Computed values

Q: What does GLLB-SC give for B4N3P in R-3m (+4.5% shear strain between [1-100] and [11-20])?
A: The theoretical band-gap energy is 4.26 eV.